Simulation summary

defect chalcopyrite CoGa2S4
functional: hybrid DFT (HSE06)
magnetic moment: 0.43 μB/atom

MgSiSr (space group P42/mmc, #131)
functional: SevenNet-0 (machine-learned potential)
volume: 29.6 Å³/atom

MgLa3Y2 (space group P4/mmm)
functional: DFT-PBEsol
lattice constant a: 3.647 Å
lattice constant c: 14.39 Å
density: 5.367 g/cm³
mean distance to the nearest neighbour: 3.484 Å

InLa2O6Sc (space group R-3, #148), lattice fixed to that of La2AlInO6
functional: DFT (LDA)
calculated band gap: 4.54 eV

β-Al2O5Ti (space group Cmcm, #63), under uniaxial strain of +1.2% in the [010] direction
functional: DFT (r2SCAN)
lowest optical phonon at the zone centre (negative if imaginary): 159.5 cm⁻¹
mean electronic relative permittivity: 3.855
long-wavelength refractive index (mean over directions): 1.964
lab value: unstrained Al2O5Ti (orthorhombic, Cmcm): refractive index 2.04 (at 589 nm, greatest principal value)

MgCu2SnSe4 (space group I-4)
functional: r2SCAN50
volume: 24.0 Å³/atom

LaN2SeTa (space group P4mm, #99)
functional: DFT (r2SCAN)
density: 7.457 g/cm³
mean distance to the nearest neighbour: 2.218 Å
lattice constant a: 3.958 Å
lattice constant c: 6.068 Å
mean distance from the Se site to its first shell of neighbours: 2.484 Å

Ba2NiZn (space group R3m, #160)
functional: DFT (LDA)
density of states within about 0.2 eV of the Fermi level: 0.747 states/eV per atom
mean Fermi velocity: 3.248 10⁵ m/s

F6GeSr (space group Fm-3m, #225)
functional: DFT-PBEsol
lowest optical phonon at the zone centre (negative if imaginary): -30.28 cm⁻¹

Br2ClHRb4 (space group P2/m, #10), under uniaxial strain of -1% in the [001] direction
functional: hybrid DFT (HSE06)
longest distance from Cl to its first shell of neighbours: 3.306 Å
mean transverse strain: 0.302 %

Al3Ru4Ti (space group P4/mmm, #123)
functional: DFT (LDA)
density of states within about 0.2 eV of the Fermi level: 0.708 states/eV per atom

ordered Cd0.5Hg0.5Te (space group P-4m2, #115), 8 GPa
functional: DFT (LDA)
remark: without LO-TO splitting
highest zone-center phonon: 197 cm-1

As2GeO8Sr (space group C2/m, #12)
functional: DFT (LDA)
formation energy: -2.03 eV/atom

Sr2CdO3 (space group Imm2), +2.4% biaxial strain in the (001) plane
functional: DFT-PBEsol
lattice constant a: 3.641 Å
lattice constant b: 15.08 Å
lattice constant c: 3.496 Å
density: 5.806 g/cm³
mean distance to the nearest neighbour: 2.401 Å
shortest distance from Cd to its first shell of neighbours: 2.400 Å

BaCoF6 (space group R-3m)
functional: PET-OMat-S (machine-learned potential)
shear modulus (Hill average): 17.46 GPa
Young's modulus (Hill average): 46.54 GPa
elastic constant C11: 66.61 GPa
elastic constant C12: 37.07 GPa
elastic constant C13: 26.62 GPa
elastic constant C33: 109.1 GPa

AuLaPdY (space group F-43m, #216)
functional: PET-OMat-S (machine-learned potential)
bulk modulus: 75 GPa

O3ZnZr (space group R-3, #148)
functional: vdW-DF-cx
electron effective mass: 2.04 m_e

InOY3 (space group Pm-3m, #221)
functional: DFT-PBEsol
density of states within about 0.2 eV of the Fermi level: 0.550 states/eV per atom
shear modulus (Hill average): 53.25 GPa
Young's modulus (Hill average): 133.4 GPa
elastic constant C11: 161.5 GPa
elastic constant C12: 54.20 GPa
elastic constant C44: 52.98 GPa

half-Heusler GeIrNb
functional: AM05+SOC
electron effective mass: 0.22 m_e

ordered In0.75Al0.25Bi (space group R3m, #160)
functional: DFT (LDA)
calculated band gap: 0.00 eV

AgAl2CuO4 (space group P-6m2, #187), +1% (0001) biaxial strain, out-of-plane dimension fixed
functional: PET-OMAD-S (machine-learned potential)
energy relative to the unstrained cell: 2.391 meV/atom
mean in-plane stress, positive in tension: 3.580 GPa

InB3P2As2 (space group Amm2)
functional: MACE-MPA-0 (machine-learned potential)
bulk modulus: 110 GPa

Cd5Hg2S6Se (space group Imm2), +1% uniaxial strain along [100]
functional: hybrid DFT (HSE06)
volume: 26.2 Å³/atom

Hg2OTe (space group I-42d, #122)
functional: DFT (r2SCAN)
formation energy: -0.16 eV/atom

Al3P2Sb (space group I-4m2, #119)
functional: DFT-PBEsol
remark: without LO-TO splitting
highest zone-center phonon: 410 cm-1

As3La6SbSe2 (space group C2, #5), lattice fixed to that of Y6SbAs3Se2
functional: PET-OMAD-S (machine-learned potential)
lowest optical phonon at the zone centre (negative if imaginary): 46.16 cm⁻¹

GeMgO4Rb2 (space group I-4, #82)
functional: optPBE-vdW
bulk modulus: 57 GPa

AlNi4Zn3 (space group I4/mmm, #139)
functional: vdW-DF3-opt2
volume: 11.7 Å³/atom

CSi7 (space group Cm, #8)
functional: DFT (r2SCAN)
density of states within about 0.2 eV of the Fermi level: 0.031 states/eV per atom

As3Au4PSr4 (space group Imm2, #44), under biaxial strain of -0.5% in the (001) plane
functional: hybrid DFT (HSE06)
longest distance from As to its first shell of neighbours: 2.508 Å
strain normal to the (001) plane: 0.292 %

Ag4Al2Gd5Y (space group I4/mmm, #139)
functional: DFT-PBEsol
formation energy: -0.35 eV/atom

Cd4S5Se3Zn4 (space group P3m1, #156)
functional: PET-MAD-S 1.6 (machine-learned potential)
lowest optical phonon at the zone centre (negative if imaginary): 20.09 cm⁻¹
mean lattice thermal conductivity at 300 K: 3.769 W/(m K)
lattice thermal conductivity across the c axis at 300 K: 4.155 W/(m K)
lattice thermal conductivity along the c axis at 300 K: 2.997 W/(m K)
mean lattice thermal conductivity at 300 K with a single isotope of each element: 3.863 W/(m K)